First-principles data

crystal	space group	case	functional	remark	result
antipolar orthorhombic (Pbca) Hf0.5Zr0.5O2 with Sr on 3.12% of the cation sites and compensating vacancies on 1.56% of the O sites	-	clamped to the polar phase's (001) plane at -1% biaxial strain, in its own lowest orientation, one quasi-random Zr16Hf15SrO63 cell	HSE06 on r2SCAN+rVV10 geometries	not checked against measurements	highest filled level relative to the polar Pca21 film's (aligned at the anions) -0.11 eV; lowest empty level relative to the polar Pca21 film's (aligned at the anions) 0.28 eV
cubic Ag	Fm-3m	interstitial nitrogen (Nᵢ), NH₃/H₂ atmosphere at 1 bar per gas, in the absence of compound formation	r²SCAN	this method missed its lab check on heats of solution	log10 of the solubility in N atoms per host atom (100 °C) -50.2; log10 of the solubility in N atoms per host atom (400 °C) -27.1; log10 of the solubility in N atoms per host atom (800 °C) -16.2
cubic In₂O₃	-	yttrium-for-indium substitution (Y_In), In site, CN = 6 (O), d_avg = 2.19 Å, M = 1 μB (q = +1), 0 μB (q = 0)	DD-r2SCAN	such values missed their lab check	vertical emission energy if radiative (electron capture at charge +1) 1.55 eV
(101) surface of α-cristobalite SiO₂ with 4.9 Q³ silanols/nm²	-	band of the O-H stretch of hydrogen-bonded OH bonded to Si (mixed with the antisymmetric C-H stretch of CH3 bonded to N; C-H stretch of CH3 bonded to N; the lower in wavenumber of 2 such; one mode per cell) at the reacting site before the step O-Mo(NMe2)3* → O-MoH(NMe2)2* + MeN=CH2 (earlier: Mo(NMe2)4 binds at O-H and loses NMe2 as HNMe2), supercell cross-section 1.6 nm²	r2SCAN+rVV10	not checked against measurements	infrared intensity (per cell, field normal to the surface) 350 km/mol
TiN(001)/m-ZrO₂(010)/TiN(001) (+5.5 O/nm²)	-	Ti atom (bonded to 3 O at 1.91 to 2.14 Å and 4 N at 2.07 to 2.58 Å; bonded to the added O; 0.4 Å outside the electrode's outer plane) at O on N's site (in the electrode's outer plane) in a stack	PBEsol ΔSCF on r2SCAN geometries	atoms' shifts narrowly missed their lab check; one small model of the interface	core-level Ti 2p3/2 binding energy (from the Fermi level, calibrated to one measured line) 456.81 eV; core-level Ti 2p binding-energy shift (relative to the mean line inside the electrode without the defect) 1.32 eV; initial-state part of the Ti 2p shift (relative to the mean line inside the electrode without the defect) 1.36 eV; final-state (screening) part of the Ti 2p shift (relative to the mean line inside the electrode without the defect) -0.04 eV
HfZrO₄	Pc	aluminum-for-zirconium substitution complexed with a gallium-for-hafnium substitution (Al_Zr–Ga_Hf), polar orthorhombic phase, Hf and Zr in alternate (001) planes, charge -2, atom: O with 1 Al at 1.87 Å, 1 Ga at 1.91 Å and 1 Zr at 2.20 Å, 1.9 Å from the defect	PBEsol ΔSCF on r2SCAN geometries	such values missed their lab check	core-level O 1s binding-energy shift (relative to the same site in the perfect crystal) -0.28 eV; core-level O 1s binding-energy shift (relative to the mean over O's sites in the perfect crystal) -0.50 eV
Si(001)/SiO₂/HfO₂ stack	-	O atom (bonded to 2 Si at 1.65 to 1.66 Å with an angle of 142°; 5.8 Å from the defect's centre; 0.1 Å into the Si from the Si/SiO2 interface at the channel's upper face) at interstitial H (charge 0; spin moment 1 μB; 1.4 Å into the amorphous SiO2 from the Si/SiO2 interface at the channel's upper face) in a stack	r2SCAN ΔSCF on HSE06 geometries	atoms' shifts narrowly missed their lab check; one small model of the interface; the mean of any spin-split line; includes this model's interface dipole	core-level O 1s binding-energy shift (relative to the mean line inside the amorphous SiO2 on the channel's upper face without the defect) -1.00 eV
a bilayer of HfSSe (S-Hf-Se from the bottom) on HfS2 in AbC BcA stacking	-	sites lettered from the bottom, anions in capitals, strained to a common lattice	HSE06-D3(BJ) on r2SCAN+rVV10 geometries	not checked against measurements	electrostatic potential step (vacuum above minus below) -31.8 mV
c-BP	-	ruthenium-for-boron substitution (Ru_B), in the q = +1 charge state	HSE06 (partly with r2SCAN force constants) + T-matrix	not checked against measurements; from a small supercell, whose images affect the defect strongly	lowest resonant phonon-scattering frequency (sharp or broad, from the scattering phase shifts) 3.9 THz
amorphous In-Ga-Zn oxide (In:Ga:Zn = 2:1:2)	-	In atom (bonded to 6 O; 2.61 Å from the defect) at interstitial H (charge -1; as a hydroxyl; nearest metals Zn at 2.6 Å, In at 2.6 Å, In at 2.9 Å, In at 2.9 Å and In at 3.0 Å)	HSE06 on r2SCAN geometries	such values missed their lab check, which had only other elements; a learned potential made the glass; it may ionize in a larger cell; metals trap two of the electrons, and in HSE06 such forms are almost never as stable as charge +1	quadrupole coupling C_Q of ¹¹⁵In -96 MHz
Si-Si bond of the silicon native-oxide cluster model SiH(OSiH₃)(SiH₃)-SiH₃ undergoing oxidation by H₂O₂ plus NH₃ in aqueous solution	-	3 additional explicit water molecules, 1 M preassociated etchant, stepwise oxidation	PBE0-D3(BJ)/SMD//B3LYP-D4	this method missed its lab check	Gibbs energy of the reactant complex relative to the separated reactants (25 °C) 29.4 kJ/mol; Gibbs energy of the intermediate relative to the separated reactants (adduct, 25 °C) 30.3 kJ/mol; Gibbs energy of the second transition state relative to the separated reactants (Si-O forms, Si-Si breaks, O-O breaks and H transfer, 25 °C) 40.1 kJ/mol; Gibbs energy of the product complex relative to the separated reactants (25 °C) -486.0 kJ/mol
rutile SnO2	P42/mnm	Zn on Sn's site, charge -1, spin 1/2, about Cs symmetry, nucleus: Sn with 6 O at 2.01 to 2.08 Å, 4.69 Å from the atom with the most spin	PBEsol on HSE06 geometries	the isotropic part lacks core polarization	isotropic ¹¹⁹Sn hyperfine coupling a 35.4 MHz; axial ¹¹⁹Sn hyperfine coupling b (A∥ = a + 2b) 0.44 MHz
aqueous cleavage of the Si-N bond of Si(OSi(OH)3)(OH)2-NHSiH3 (a cluster model of nitride with silica on it) by HF2⁻ with NH4⁺	-	3 additional explicit water molecules, 1 M preassociated etchant, associative pathway	ωB97M-V/SMD//B3LYP-D4	this method missed its lab check; the change with temperature is unreliable; ωB97M-V's Si-N barriers are far below those from measured etch rates	Gibbs energy barrier at 80 °C (largest rise from the reactants or any minimum reached first) 56.3 kJ/mol; log10 of the Eyring rate per bond in s⁻¹ (80 °C, 1 mol/L of preassociated etchant) 4.5
bare bixbyite Y2O3(111)	-	surface Y atom (bonded to 5 O, and to O of the adsorbate; 0.8 Å below the adsorbate-free surface's top heavy atom; one of 2 alike) beside reacted EtOH (split into C2H5O (on Y) and H (on O)), coverage 0.52 per nm²	PBEsol ΔSCF on r2SCAN+rVV10 geometries	its lab check passed, but had no case like this; other products may be lower; less sure for a transition metal in a compound	core-level Y 3d5/2 binding-energy shift (relative to the substrate's own line) 0.29 eV
amorphous gallium zinc oxide with an atomic Ga:Zn ratio of 5:1	-	Zn atom (bonded to 4 O and 1 H; to 4 O without the defect; 1.85 Å from the defect) at interstitial H (charge -1; as H on metal; nearest metals Ga at 1.6 Å, Zn at 1.9 Å, Ga at 3.0 Å, Ga at 3.2 Å and Ga at 3.2 Å)	HSE06 on r2SCAN geometries	such values missed their lab check; a learned potential made the glass; usually not the lowest form at this charge	quadrupole coupling C_Q of ⁶⁷Zn -13.7 MHz
monoclinic ZrO₂	-	germanium-for-zirconium substitution complexed with a nitrogen-for-oxygen substitution (Ge_Zr–N_O), minimum-energy configuration at every charge state	HSE06	its two charges lie on unlike sites or axes; a charge isn't stable at this strain; not checked against measurements	transition level above the valence band top at +2% biaxial strain in the (001) plane (+3/+1) 2.291 eV
acetylacetone (enol) adsorbed on bare TiC(100)	-	coverage 0.82 per nm², intact	r2SCAN+rVV10	a bond of the surface opens	shortest bond from adsorbate C to surface Ti 2.67 Å; shortest bond from adsorbate O to surface Ti 2.28 Å; shortest bond from adsorbate C to surface C 1.48 Å; largest change in C-O bond length on adsorption 0.173 Å; largest change in C-C bond length on adsorption 0.135 Å; largest change in O-H bond length on adsorption -0.061 Å
amorphous In-Ga oxide (In:Ga = 1:1)	-	H on metal at an O vacancy holding one H (charge +1)	HSE06 on r2SCAN geometries	such values missed their lab check, which had only other elements; a learned potential made the glass; some sites aren't minima in HSE06; some sites include a lasting rearrangement of the glass	size of the quadrupole coupling C_Q of ²H (mean over 24 sites) 0.067 MHz; size of the quadrupole coupling C_Q of ²H (lowest of 24 sites) 0.040 MHz; size of the quadrupole coupling C_Q of ²H (highest of 24 sites) 0.098 MHz; scatter (1σ) of the size of the quadrupole coupling C_Q of ²H (over 24 sites) 0.016 MHz; size of the quadrupole coupling C_Q of ²H (mean over the 3 sites where it's bonded to 2 Ga) 0.066 MHz; size of the quadrupole coupling C_Q of ²H (mean over the 5 sites where it's bonded to 2 In) 0.057 MHz
amorphous indium zinc oxide with an atomic In:Zn ratio of 2:1	-	O atom (of those within 4 Å) whose 1s level changes most at an O vacancy holding one H (charge -1; with two electrons trapped on metals)	r²SCAN	such values missed their lab check; a learned potential made the glass; most sites may ionize in a larger cell; some sites aren't minima in HSE06; some sites include a lasting rearrangement of the glass; most sites are probably less stable than at charge +1	size of the quadrupole coupling C_Q of ¹⁷O (mean over 22 sites) 3.27 MHz; size of the quadrupole coupling C_Q of ¹⁷O (lowest of 22 sites) 1.20 MHz; size of the quadrupole coupling C_Q of ¹⁷O (highest of 22 sites) 5.29 MHz; scatter (1σ) of the size of the quadrupole coupling C_Q of ¹⁷O (over 22 sites) 1.24 MHz; size of the quadrupole coupling C_Q of ¹⁷O (mean over the 4 sites where it's bonded to 2 In and 1 Zn) 4.21 MHz; size of the quadrupole coupling C_Q of ¹⁷O (mean over the 6 sites where it's bonded to 3 In) 4.28 MHz
Ir(cod)Cp adsorbed on Ir(211)	-	cod: 1,5-cyclooctadiene	detailed balance with unit sticking on rev-vdW-DF2	this method missed its lab check on binding energies; an adsorbate's ring lies on the surface, and has nearly left its metal	log10 of the desorption rate constant in s⁻¹ (200 °C) -23.0; log10 of the desorption rate constant in s⁻¹ (300 °C) -15.6; log10 of the desorption rate constant in s⁻¹ (400 °C) -10.5
fluorinated monoclinic HfO₂(001) surface with 7.6 bridging F atoms per nm²	-	Cl atom (in Cl3Si; bonded to Si, and to Hf of the surface) of reacted SiCl4 (split into Cl3Si (on Hf and O) and Cl (on Hf)), at a coverage of 0.95/nm²	HSE06 ΔSCF on r2SCAN+rVV10 geometries	its lab check passed, but had no case like this; one of several forms of this termination; the surface is metastable, as it has a lower form; other products may be lower	core-level Cl 2p3/2 binding energy (from the vacuum level of the adsorbate-free surface, calibrated to one measured line) 205.86 eV
glassy Ga₂O₃	-	O atom (bonded to 3 Ga; 3.54 Å from the defect) at interstitial H (charge -1; as a hydroxyl; nearest metals Ga at 2.5 Å, Ga at 2.5 Å, Ga at 2.7 Å, Ga at 3.2 Å and Ga at 3.2 Å)	HSE06 on r2SCAN geometries	such values missed their lab check; a learned potential made the glass; metals trap two of the electrons	quadrupole coupling C_Q of ¹⁷O 5.77 MHz
p(2×1)-O/Mo(110) (0.5 ML, threefold hollow)	-	Cl atom (bonded to W, and to 3 Mo of the surface) of intact adsorbed WCl5, at a coverage of 0.89/nm²	r2SCAN+rVV10	partly dissociated, with a bond stretched by over 18%; at best metastable, as a reacted form is lower	bond length Cl-W 2.65 Å; shortest bond length Cl-Mo (to the surface) 2.57 Å; longest bond length Cl-Mo (to the surface) 2.82 Å; height above the adsorbate-free surface's top heavy atom 1.0 Å
a regular Zn-O bond near the interface of amorphous Al2O3 on amorphous In3GaZn2O8	-	0.6 Å into the amorphous In3GaZn2O8 from interface 2, total charge 0, reaction: Zn-O + H2 → Zn-H + H-O	HSE06	one path at one site in one model; may include a change elsewhere in the stack; the top is that of the reactants' approach, before the bond breaks; not checked against measurements	energy of the transition state relative to the neutral site alone and H2 in the gas 1.87 eV